Relaxed structures from a DFT study of these cases:
- an O vacancy with added S near the interface of nitrided SiO2 on the polar faces of 4H-SiC
- an O vacancy near the interface of nitrided SiO2 on the polar faces of 4H-SiC

They can include metastable forms and reference structures, such as a clean host or a free molecule. Learned potentials proposed many of the starting structures, and made any amorphous part.

A periodic cell (C83H3N13O61SSi122, charge -2), relaxed in r2SCAN:
283
Lattice="11.0972 0 0 -0.4268 11.089 0 -0.4669 -0.38 26.8402" pbc="T T T"
C 7.988 0.704 0.547
C 2.024 2.063 0.717
C 3.293 7.291 0.695
C 0.212 7.95 0.683
C 10.129 2.945 0.798
C 6.343 6.523 0.759
N 5.005 1.39 0.915
C 1.22 5.059 0.865
N 8.371 8.798 0.884
N 5.401 9.571 0.855
N 2.449 10.255 0.938
N 10.544 10.974 0.899
N 7.089 3.614 0.962
N 4.192 4.293 0.972
N 9.256 5.827 0.995
Si 9.726 1.149 1.315
Si 5.027 7.863 1.281
Si 1.998 8.553 1.331
Si 10.046 9.291 1.295
Si 7.095 10.022 1.256
Si 1.576 0.329 1.373
Si 6.687 1.903 1.361
Si 3.758 2.593 1.365
Si 0.761 3.337 1.426
Si 8.777 4.133 1.435
Si 5.845 4.785 1.438
Si 2.944 5.525 1.433
Si 8.055 7.085 1.404
Si 4.145 10.769 1.369
Si -0.153 6.252 1.471
C 9.683 1.141 3.216
C 6.709 1.87 3.247
C 4.994 7.785 3.197
C 1.994 8.507 3.227
C 10.128 9.244 3.205
C 7.132 10.042 3.183
C 1.581 0.389 3.252
C 3.713 2.601 3.257
C 0.747 3.342 3.293
C 8.833 4.097 3.3
C 5.859 4.839 3.3
C 2.883 5.575 3.296
C -0.119 6.298 3.319
C 7.978 7.066 3.274
C 4.146 10.744 3.252
Si 8.847 10.494 3.845
Si 6.28 0.153 3.867
Si 3.291 0.879 3.885
Si 0.302 1.608 3.883
Si 8.409 2.365 3.876
Si 5.429 3.103 3.897
Si 2.46 3.84 3.912
Si 10.547 4.575 3.916
Si 7.563 5.34 3.914
Si 4.588 6.073 3.901
Si 1.592 6.799 3.896
Si 9.69 7.548 3.898
Si 6.708 8.309 3.855
Si 3.712 9.021 3.856
Si 0.724 9.752 3.869
C 6.291 0.153 5.777
C 3.304 0.889 5.786
C 0.315 1.624 5.778
C 8.428 2.366 5.779
C 5.445 3.109 5.788
C 2.461 3.85 5.796
C 10.563 4.584 5.799
C 7.571 5.34 5.8
C 4.593 6.08 5.791
C 1.601 6.806 5.793
C 9.701 7.553 5.789
C 6.709 8.299 5.765
C 3.725 9.019 5.77
C 0.741 9.751 5.77
C 8.852 10.496 5.753
Si 1.593 0.386 6.394
Si 9.704 1.126 6.389
Si 6.721 1.876 6.407
Si 3.739 2.617 6.408
Si 0.748 3.351 6.402
Si 8.846 4.099 6.399
Si 5.863 4.841 6.415
Si 2.888 5.579 6.41
Si -0.116 6.32 6.402
Si 7.99 7.067 6.41
Si 5.009 7.801 6.409
Si 2.02 8.529 6.412
Si 10.129 9.276 6.405
Si 7.143 10.014 6.397
Si 4.154 10.746 6.405
C 1.589 0.386 8.28
C 9.695 1.126 8.275
C 6.713 1.884 8.303
C 3.739 2.623 8.293
C 0.743 3.358 8.29
C 8.836 4.109 8.278
C 5.855 4.843 8.309
C 2.884 5.584 8.295
C -0.124 6.33 8.284
C 7.986 7.067 8.307
C 4.999 7.799 8.307
C 2.013 8.533 8.316
C 10.127 9.282 8.305
C 7.134 10.016 8.299
C 4.147 10.748 8.309
Si -0.112 -0.083 8.934
Si 7.99 0.651 8.932
Si 5.007 1.388 8.937
Si 2.038 2.102 8.888
Si 10.101 2.859 8.869
Si 7.136 3.615 8.931
Si 4.15 4.349 8.945
Si 1.169 5.116 8.891
Si 9.274 5.83 8.923
Si 6.277 6.569 8.939
Si 0.299 8.045 8.946
Si 8.418 8.795 8.932
Si 5.426 9.517 8.942
Si 2.435 10.256 8.949
Si 3.295 7.304 8.954
C 10.09 2.863 10.724
C -0.11 -0.068 10.847
C 7.989 0.659 10.832
C 5.002 1.392 10.837
C 2.043 2.095 10.751
C 7.139 3.625 10.828
C 1.165 5.131 10.758
C 9.276 5.835 10.824
C 6.275 6.572 10.84
C 8.414 8.808 10.829
C 5.413 9.509 10.846
C 4.146 4.353 10.859
C 3.282 7.297 10.862
C 0.283 8.047 10.857
C 2.423 10.252 10.862
Si 0.734 3.36 11.164
Si 9.705 1.176 11.448
Si 6.711 1.902 11.447
Si 8.87 4.099 11.428
Si 7.994 7.077 11.43
Si 7.117 10.027 11.445
Si 1.596 0.424 11.507
Si 3.704 2.619 11.463
Si 5.866 4.847 11.476
Si 2.842 5.571 11.491
Si -0.115 6.307 11.487
Si 4.984 7.78 11.491
Si 1.987 8.521 11.488
Si 10.121 9.305 11.473
Si 4.139 10.752 11.462
C 0.744 3.352 12.892
C 6.696 1.918 13.334
C 8.914 4.107 13.335
C 8.001 7.096 13.298
C 7.112 10.037 13.333
C 9.725 1.2 13.363
C 3.692 2.635 13.37
C 5.905 4.858 13.398
C 2.83 5.533 13.431
C -0.121 6.287 13.446
C 4.971 7.747 13.423
C 1.97 8.518 13.383
C 10.116 9.341 13.39
C 4.143 10.737 13.355
C 1.595 0.446 13.497
Si 6.261 0.186 13.935
Si 0.364 1.864 13.931
Si 8.425 2.424 13.924
Si 2.231 3.767 13.908
Si -0.363 4.42 13.901
Si 7.662 5.371 13.91
Si 3.689 9.012 13.935
Si 8.803 10.574 13.944
Si 3.335 0.911 13.992
Si 5.415 3.154 13.99
Si 9.68 7.614 13.954
Si 6.701 8.294 13.965
Si 4.552 5.988 14.061
Si 1.572 6.762 14.075
Si 0.719 9.78 14.077
C 0.763 3.342 15.211
H 6.72 8.293 15.448
O 7.924 5.521 15.534
O 3.625 0.978 15.63
O 3.491 8.957 15.567
O 8.525 10.675 15.585
N 6.283 0.409 15.683
O 4.546 5.702 15.713
N 9.508 7.809 15.678
N 5.339 3.116 15.755
N 0.739 9.459 15.838
N 1.628 6.821 15.872
S 8.599 2.555 16.076
Si 7.882 0.601 16.305
Si 5.044 1.473 16.282
H 0.743 3.321 16.301
Si 2.134 8.461 16.303
Si 8.968 6.364 16.432
Si 4.99 4.502 16.734
O 10.331 5.478 16.719
Si -0.621 8.803 16.708
Si 0.598 6.277 17.172
O 6.105 5.175 17.721
O 0.029 7.706 17.736
O 8.197 6.803 17.763
O 2.592 8.451 17.841
O 7.763 0.381 17.864
O 4.898 1.507 17.907
O 3.911 3.928 17.856
O 9.756 9.697 17.86
Si 6.872 6.327 18.543
O 1.144 5.652 18.597
Si 3.999 2.575 18.76
O 5.954 7.64 18.802
O 0.286 0.631 18.873
O 2.519 1.973 19.008
Si 10.019 10.445 19.262
Si 7.596 0.237 19.433
Si 2.445 8.83 19.388
O 2.1 10.412 19.44
Si 1.727 0.725 19.616
O 5.974 10.255 19.657
O 7.447 5.729 19.923
Si 5.487 8.723 19.912
O 8.607 10.794 19.912
Si 0.666 6.348 20.022
O 7.442 1.695 20.121
O 10.129 6.176 20.123
O 1.389 7.816 20.093
O 3.89 8.664 20.081
O 4.645 2.776 20.222
O -0.337 9.77 20.578
Si 8.8 5.481 20.773
O 8.94 3.855 20.917
O 1.398 0.852 21.215
O 6.138 8.274 21.316
Si 7.927 2.656 21.351
O 1.189 5.628 21.382
Si 5.13 2.578 21.748
O 6.558 3.336 21.907
Si 0.212 10.637 21.86
O 5.443 1.036 22.161
O 8.544 6.151 22.212
O 7.56 10.331 22.195
O 8.644 1.751 22.487
Si 6.567 9.129 22.61
O 3.983 3.09 22.747
O 10.5 -0.047 22.791
O 1.279 9.884 22.814
Si 8.945 0.248 23.02
Si 1.285 5.769 22.99
O 5.288 9.79 23.328
O 2.318 6.925 23.434
O 1.84 4.362 23.526
Si 7.724 6.565 23.526
Si 5.279 0.234 23.565
O 7.332 8.124 23.572
O 6.395 5.652 23.664
O -0.113 6.102 23.716
O 3.713 0.237 23.872
Si 3.178 3.636 24.035
Si 2.047 10.35 24.176
O 8.592 -0.034 24.584
O 4.582 7.281 24.621
O 6.144 0.888 24.78
O 4.198 4.647 24.771
Si 5.289 5.834 24.825
O 8.639 6.45 24.823
Si 2.993 7.508 24.779
O 2.609 9.051 24.925
O 2.628 2.511 25.049
O 1.506 0.111 25.132
Si 10.144 6.017 25.108
O -0.064 2.109 25.191
O 8.288 2.347 25.327
O 10.028 4.432 25.446
Si 7.604 0.858 25.539
Si 1.413 1.634 25.697
Si 9.747 2.885 25.831
O 2.542 6.691 26.107
O -0.282 7.139 26.102
O 6.113 5.876 26.198
H 0.806 4.684 26.617

A periodic cell (C83H3N13O61SSi122, charge -1, net moment 1 μB), relaxed in r2SCAN:
283
Lattice="11.0972 0 0 -0.4268 11.089 0 -0.4669 -0.38 26.8402" pbc="T T T"
C 7.989 0.706 0.548
C 2.027 2.063 0.718
C 3.293 7.292 0.695
C 0.213 7.951 0.682
C 10.132 2.944 0.799
C 6.344 6.522 0.757
N 5.008 1.389 0.919
C 1.222 5.061 0.867
N 8.375 8.796 0.885
N 5.405 9.572 0.86
N 2.452 10.256 0.941
N 10.546 10.976 0.9
N 7.094 3.614 0.966
N 4.195 4.293 0.974
N 9.257 5.828 0.999
Si 9.729 1.146 1.313
Si 5.03 7.862 1.279
Si 1.999 8.555 1.329
Si 10.049 9.293 1.293
Si 7.101 10.02 1.255
Si 1.579 0.33 1.369
Si 6.687 1.906 1.357
Si 3.76 2.594 1.364
Si 0.765 3.338 1.426
Si 8.78 4.137 1.432
Si 5.846 4.785 1.437
Si 2.947 5.524 1.431
Si 8.055 7.084 1.402
Si 4.145 10.768 1.366
Si -0.152 6.253 1.468
C 9.685 1.142 3.216
C 6.711 1.869 3.246
C 4.996 7.784 3.197
C 1.996 8.507 3.227
C 10.13 9.246 3.206
C 7.133 10.041 3.184
C 1.582 0.389 3.252
C 3.715 2.601 3.259
C 0.749 3.343 3.294
C 8.835 4.097 3.299
C 5.86 4.839 3.301
C 2.885 5.574 3.297
C -0.117 6.298 3.318
C 7.981 7.066 3.275
C 4.147 10.744 3.251
Si 8.845 10.495 3.844
Si 6.28 0.153 3.869
Si 3.292 0.879 3.886
Si 0.303 1.611 3.883
Si 8.41 2.365 3.88
Si 5.43 3.102 3.897
Si 2.459 3.84 3.911
Si 10.549 4.574 3.917
Si 7.562 5.34 3.915
Si 4.589 6.073 3.901
Si 1.594 6.798 3.898
Si 9.692 7.549 3.898
Si 6.707 8.309 3.855
Si 3.713 9.02 3.857
Si 0.725 9.75 3.869
C 6.285 0.153 5.778
C 3.299 0.889 5.786
C 0.31 1.623 5.778
C 8.422 2.365 5.78
C 5.441 3.108 5.788
C 2.457 3.849 5.797
C 10.558 4.584 5.8
C 7.566 5.339 5.8
C 4.589 6.079 5.791
C 1.597 6.806 5.794
C 9.697 7.552 5.789
C 6.704 8.298 5.766
C 3.72 9.019 5.77
C 0.736 9.751 5.77
C 8.846 10.495 5.753
Si 1.589 0.386 6.393
Si 9.699 1.125 6.388
Si 6.716 1.875 6.408
Si 3.736 2.616 6.407
Si 0.744 3.351 6.403
Si 8.841 4.099 6.399
Si 5.86 4.84 6.415
Si 2.884 5.579 6.409
Si -0.119 6.32 6.402
Si 7.986 7.067 6.409
Si 5.003 7.8 6.41
Si 2.016 8.529 6.413
Si 10.126 9.274 6.404
Si 7.137 10.014 6.398
Si 4.15 10.745 6.405
C 1.588 0.386 8.278
C 9.694 1.125 8.274
C 6.712 1.883 8.304
C 3.739 2.623 8.291
C 0.742 3.357 8.289
C 8.834 4.109 8.277
C 5.853 4.842 8.308
C 2.883 5.583 8.293
C -0.126 6.33 8.283
C 7.985 7.067 8.306
C 4.998 7.798 8.307
C 2.012 8.532 8.317
C 10.125 9.282 8.303
C 7.132 10.016 8.299
C 4.145 10.748 8.308
Si -0.113 -0.083 8.932
Si 7.991 0.651 8.931
Si 5.005 1.388 8.937
Si 2.039 2.1 8.885
Si 10.099 2.859 8.866
Si 7.136 3.614 8.93
Si 4.149 4.348 8.943
Si 1.168 5.116 8.888
Si 9.273 5.83 8.922
Si 6.277 6.568 8.938
Si 0.298 8.044 8.945
Si 8.417 8.795 8.931
Si 5.424 9.516 8.941
Si 2.434 10.256 8.948
Si 3.293 7.302 8.952
C 2.046 2.093 10.749
C 10.089 2.862 10.72
C -0.109 -0.069 10.844
C 7.991 0.66 10.833
C 5.001 1.392 10.838
C 7.141 3.625 10.829
C 1.167 5.132 10.753
C 9.276 5.835 10.823
C 6.277 6.571 10.839
C 8.417 8.808 10.828
C 5.414 9.508 10.844
C 4.148 4.353 10.856
C 3.282 7.297 10.862
C 0.284 8.046 10.857
C 2.425 10.254 10.864
Si 0.736 3.36 11.155
Si 9.708 1.173 11.445
Si 6.71 1.902 11.448
Si 8.871 4.1 11.425
Si 7.994 7.078 11.429
Si 7.119 10.026 11.446
Si 1.593 0.422 11.503
Si 3.707 2.622 11.46
Si 5.866 4.848 11.476
Si 2.846 5.569 11.489
Si -0.117 6.307 11.484
Si 4.987 7.778 11.492
Si 1.988 8.522 11.488
Si 10.121 9.306 11.473
Si 4.141 10.751 11.461
C 0.742 3.353 12.881
C 6.696 1.918 13.333
C 8.912 4.106 13.332
C 8 7.095 13.295
C 7.109 10.037 13.331
C 9.725 1.2 13.362
C 3.691 2.635 13.369
C 5.904 4.858 13.397
C 2.828 5.533 13.429
C -0.123 6.288 13.444
C 4.969 7.748 13.422
C 1.97 8.517 13.379
C 10.114 9.341 13.387
C 4.14 10.738 13.353
C 1.592 0.444 13.496
Si 6.26 0.187 13.938
Si 0.364 1.869 13.918
Si 8.424 2.424 13.933
Si 2.224 3.767 13.896
Si -0.364 4.42 13.895
Si 7.661 5.371 13.912
Si 3.686 9.011 13.937
Si 8.8 10.572 13.942
Si 3.333 0.912 14
Si 5.416 3.154 13.993
Si 9.678 7.614 13.958
Si 6.7 8.294 13.966
Si 4.551 5.988 14.062
Si 1.571 6.763 14.082
Si 0.718 9.775 14.077
C 0.756 3.342 15.2
H 6.718 8.292 15.447
O 7.928 5.52 15.531
O 3.625 0.979 15.632
O 3.486 8.963 15.566
O 8.526 10.676 15.58
N 6.281 0.409 15.682
O 4.54 5.696 15.708
N 9.502 7.812 15.677
N 5.337 3.117 15.754
N 0.735 9.458 15.834
N 1.628 6.822 15.87
S 8.594 2.554 16.075
Si 7.88 0.595 16.309
Si 5.043 1.475 16.289
H 0.735 3.32 16.29
Si 2.132 8.463 16.308
Si 8.968 6.365 16.436
Si 4.991 4.503 16.738
O 10.334 5.478 16.705
Si -0.625 8.805 16.711
Si 0.599 6.276 17.174
O 6.109 5.178 17.715
O 0.027 7.705 17.731
O 8.199 6.802 17.764
O 2.59 8.451 17.841
O 7.76 0.376 17.864
O 4.901 1.51 17.909
O 3.911 3.928 17.856
O 9.755 9.701 17.86
Si 6.873 6.328 18.547
O 1.143 5.652 18.595
Si 3.999 2.577 18.765
O 5.955 7.642 18.801
O 0.288 0.632 18.872
O 2.52 1.973 19.005
Si 10.02 10.447 19.265
Si 7.595 0.237 19.437
Si 2.446 8.83 19.391
O 2.102 10.412 19.437
Si 1.729 0.725 19.617
O 5.974 10.255 19.659
O 7.448 5.73 19.925
Si 5.487 8.723 19.914
O 8.608 10.8 19.912
Si 0.668 6.347 20.024
O 7.44 1.697 20.119
O 10.131 6.174 20.123
O 1.388 7.815 20.091
O 3.891 8.662 20.081
O 4.644 2.78 20.225
O -0.337 9.77 20.578
Si 8.802 5.48 20.774
O 8.941 3.853 20.915
O 1.402 0.85 21.215
Si 7.928 2.657 21.35
O 6.14 8.272 21.317
O 1.194 5.627 21.383
Si 5.133 2.58 21.751
O 6.559 3.338 21.908
Si 0.214 10.637 21.86
O 5.442 1.037 22.163
O 8.549 6.148 22.215
O 7.563 10.329 22.195
O 8.643 1.751 22.487
Si 6.569 9.128 22.61
O 10.504 -0.043 22.793
O 3.988 3.092 22.752
O 1.279 9.882 22.817
Si 8.948 0.248 23.017
Si 1.291 5.766 22.99
O 5.291 9.79 23.331
O 2.33 6.919 23.436
O 1.84 4.359 23.533
Si 7.726 6.567 23.524
Si 5.278 0.233 23.564
O 7.332 8.124 23.574
O 6.397 5.653 23.667
O -0.105 6.105 23.718
O 3.713 0.234 23.878
Si 3.182 3.638 24.037
Si 2.047 10.346 24.177
O 8.594 -0.03 24.584
O 4.588 7.285 24.643
O 6.14 0.887 24.785
O 4.198 4.65 24.78
Si 5.293 5.834 24.827
O 8.641 6.453 24.824
Si 2.996 7.507 24.781
O 2.604 9.048 24.932
O 1.508 0.109 25.138
O 2.636 2.513 25.057
Si 10.146 6.021 25.103
O -0.06 2.114 25.198
O 8.287 2.351 25.332
Si 7.602 0.86 25.53
O 10.031 4.437 25.455
Si 1.419 1.634 25.692
Si 9.748 2.888 25.827
O 2.541 6.69 26.112
O -0.281 7.139 26.105
O 6.121 5.868 26.202
H 0.807 4.685 26.618

A periodic cell (C83H3N13O61SSi122), relaxed in r2SCAN:
283
Lattice="11.0972 0 0 -0.4268 11.089 0 -0.4669 -0.38 26.8402" pbc="T T T"
C 7.989 0.708 0.547
C 2.032 2.062 0.713
C 3.292 7.291 0.689
C 0.214 7.951 0.675
C 10.135 2.94 0.795
C 6.345 6.519 0.751
N 5.01 1.384 0.921
C 1.223 5.062 0.864
N 8.379 8.792 0.881
N 5.41 9.572 0.862
N 2.455 10.256 0.939
N 10.549 10.976 0.894
N 7.1 3.614 0.966
N 4.198 4.29 0.97
N 9.257 5.828 0.998
Si 9.734 1.139 1.308
Si 6.685 1.909 1.349
Si 5.032 7.859 1.275
Si 2 8.556 1.323
Si 10.051 9.294 1.287
Si 7.108 10.014 1.251
Si 1.582 0.33 1.36
Si 3.762 2.595 1.359
Si 0.77 3.337 1.423
Si 8.783 4.141 1.424
Si 5.847 4.783 1.433
Si 2.95 5.52 1.425
Si 8.055 7.081 1.396
Si 4.144 10.765 1.358
Si -0.152 6.255 1.46
C 1.582 0.387 3.248
C 9.688 1.142 3.211
C 6.714 1.866 3.239
C 4.998 7.782 3.192
C 1.997 8.505 3.222
C 10.13 9.247 3.203
C 7.133 10.038 3.18
C 4.146 10.743 3.245
C 3.717 2.6 3.256
C 0.75 3.342 3.289
C 8.836 4.097 3.292
C 5.86 4.837 3.298
C 2.888 5.572 3.292
C -0.115 6.297 3.311
C 7.984 7.066 3.271
Si 8.842 10.496 3.84
Si 6.281 0.15 3.873
Si 3.291 0.879 3.887
Si 0.304 1.614 3.881
Si 8.411 2.363 3.885
Si 5.43 3.099 3.895
Si 2.458 3.838 3.909
Si 10.552 4.571 3.916
Si 7.561 5.338 3.915
Si 4.588 6.073 3.9
Si 1.596 6.796 3.901
Si 9.694 7.548 3.898
Si 6.704 8.307 3.853
Si 3.714 9.016 3.857
Si 0.726 9.747 3.867
C 8.84 10.493 5.748
C 6.279 0.152 5.775
C 3.293 0.887 5.782
C 0.304 1.62 5.773
C 8.415 2.365 5.778
C 5.435 3.107 5.784
C 2.451 3.847 5.793
C 10.552 4.583 5.796
C 7.561 5.338 5.796
C 4.584 6.077 5.787
C 1.592 6.804 5.791
C 9.692 7.551 5.785
C 6.698 8.296 5.762
C 3.715 9.018 5.766
C 0.731 9.749 5.766
Si 1.584 0.384 6.392
Si 9.693 1.124 6.387
Si 6.71 1.874 6.41
Si 3.731 2.614 6.406
Si 0.739 3.349 6.402
Si 8.837 4.098 6.4
Si 5.856 4.838 6.414
Si 2.88 5.577 6.409
Si -0.124 6.319 6.402
Si 7.982 7.065 6.409
Si 4.998 7.798 6.409
Si 2.011 8.527 6.414
Si 10.121 9.273 6.403
Si 7.132 10.013 6.398
Si 4.144 10.744 6.406
C 1.586 0.384 8.274
C 9.692 1.123 8.268
C 6.709 1.882 8.3
C 3.736 2.621 8.286
C 0.739 3.356 8.284
C 8.831 4.108 8.274
C 5.85 4.84 8.303
C 2.881 5.581 8.288
C -0.129 6.329 8.278
C 7.983 7.065 8.302
C 4.995 7.796 8.302
C 2.009 8.531 8.313
C 10.122 9.28 8.298
C 7.129 10.015 8.294
C 4.142 10.747 8.305
Si -0.115 -0.085 8.93
Si 7.989 0.65 8.929
Si 5.002 1.386 8.936
Si 2.037 2.098 8.882
Si 10.096 2.857 8.862
Si 7.133 3.613 8.93
Si 4.146 4.347 8.942
Si 1.166 5.115 8.884
Si 9.271 5.828 8.921
Si 6.274 6.567 8.937
Si 3.29 7.3 8.95
Si 0.295 8.043 8.943
Si 8.415 8.793 8.93
Si 5.422 9.514 8.938
Si 2.432 10.255 8.948
C 2.046 2.091 10.744
C 10.088 2.86 10.713
C 1.166 5.131 10.747
C -0.11 -0.071 10.839
C 7.99 0.659 10.829
C 4.999 1.391 10.835
C 7.14 3.623 10.826
C 9.275 5.833 10.819
C 6.275 6.569 10.834
C 8.416 8.806 10.823
C 5.413 9.507 10.839
C 4.147 4.352 10.851
C 3.28 7.295 10.858
C 0.282 8.044 10.853
C 2.424 10.254 10.861
Si 0.735 3.358 11.149
Si 9.708 1.17 11.443
Si 6.708 1.901 11.447
Si 8.87 4.1 11.422
Si 7.992 7.077 11.427
Si 7.118 10.023 11.445
Si 1.589 0.419 11.5
Si 3.706 2.623 11.458
Si 5.864 4.846 11.476
Si 2.846 5.566 11.486
Si -0.119 6.305 11.482
Si 4.986 7.775 11.491
Si 1.986 8.522 11.486
Si 10.12 9.305 11.472
Si 4.141 10.749 11.459
C 0.738 3.353 12.874
C 6.694 1.916 13.33
C 8.91 4.104 13.327
C 7.998 7.093 13.291
C 7.106 10.035 13.327
C 4.137 10.738 13.348
C 9.722 1.199 13.357
C 3.689 2.634 13.365
C 5.902 4.857 13.394
C 2.826 5.532 13.424
C -0.125 6.287 13.439
C 4.966 7.748 13.418
C 1.968 8.515 13.374
C 10.112 9.339 13.382
C 1.589 0.443 13.492
Si 6.258 0.186 13.939
Si 0.362 1.87 13.91
Si 8.421 2.423 13.934
Si 2.219 3.765 13.888
Si -0.366 4.42 13.892
Si 7.66 5.37 13.912
Si 3.683 9.011 13.936
Si 8.796 10.571 13.94
Si 3.33 0.911 14.002
Si 5.415 3.153 13.994
Si 9.674 7.614 13.959
Si 6.697 8.293 13.965
Si 4.549 5.987 14.061
Si 1.569 6.763 14.083
Si 0.715 9.771 14.076
C 0.752 3.341 15.193
H 6.714 8.29 15.446
O 7.929 5.519 15.527
O 3.623 0.978 15.629
O 3.482 8.966 15.561
O 8.524 10.676 15.576
N 6.28 0.408 15.68
O 4.536 5.691 15.703
N 9.497 7.813 15.674
N 5.334 3.115 15.75
N 0.731 9.457 15.828
N 1.629 6.823 15.865
S 8.595 2.553 16.069
Si 7.879 0.593 16.31
Si 5.041 1.473 16.291
H 0.731 3.318 16.282
Si 2.129 8.465 16.308
Si 8.969 6.363 16.435
Si 4.99 4.501 16.739
O 10.337 5.477 16.691
Si -0.628 8.805 16.709
Si 0.599 6.275 17.171
O 6.112 5.175 17.708
O 0.025 7.703 17.725
O 8.202 6.796 17.764
O 2.587 8.455 17.839
O 7.76 0.382 17.864
O 4.9 1.51 17.909
O 3.91 3.926 17.853
O 9.752 9.701 17.856
Si 6.875 6.322 18.547
O 1.145 5.65 18.589
Si 3.999 2.577 18.767
O 5.956 7.634 18.801
O 0.292 0.627 18.871
O 2.521 1.972 19.01
Si 10.021 10.445 19.263
Si 7.595 0.234 19.438
Si 2.447 8.829 19.392
O 2.105 10.411 19.445
Si 1.73 0.723 19.62
O 5.976 10.249 19.654
O 7.451 5.721 19.923
Si 5.488 8.717 19.91
O 8.609 10.798 19.912
Si 0.671 6.343 20.02
O 7.438 1.691 20.126
O 10.135 6.168 20.122
O 1.388 7.812 20.088
O 3.892 8.656 20.078
O 4.649 2.784 20.224
O -0.338 9.764 20.577
Si 8.806 5.474 20.77
O 8.947 3.849 20.916
O 1.399 0.846 21.218
O 6.137 8.269 21.318
Si 7.933 2.653 21.351
O 1.201 5.622 21.378
Si 5.138 2.581 21.748
O 6.566 3.334 21.914
Si 0.213 10.63 21.857
O 5.44 1.035 22.162
O 8.553 6.145 22.212
O 7.561 10.329 22.194
O 8.648 1.749 22.492
Si 6.568 9.127 22.607
O 10.507 -0.054 22.799
O 3.996 3.094 22.754
O 1.279 9.874 22.816
Si 8.952 0.244 23.011
Si 1.3 5.763 22.982
O 5.293 9.788 23.337
O 2.343 6.911 23.434
O 1.842 4.356 23.538
Si 7.729 6.569 23.516
Si 5.275 0.23 23.559
O 7.334 8.125 23.573
O 6.399 5.656 23.665
O -0.094 6.107 23.716
O 3.712 0.228 23.884
Si 3.189 3.639 24.034
Si 2.045 10.339 24.173
O 8.597 -0.029 24.584
O 4.593 7.288 24.667
O 6.134 0.887 24.788
O 4.199 4.653 24.785
Si 5.297 5.833 24.824
O 8.643 6.453 24.821
Si 2.999 7.505 24.779
O 2.596 9.043 24.939
O 1.509 0.105 25.141
O 2.646 2.514 25.062
Si 10.149 6.023 25.09
O -0.054 2.119 25.201
O 8.285 2.353 25.335
Si 7.599 0.862 25.515
O 10.033 4.441 25.461
Si 1.426 1.632 25.68
Si 9.748 2.89 25.815
O 2.539 6.686 26.113
O -0.28 7.139 26.104
O 6.13 5.858 26.202
H 0.806 4.686 26.615
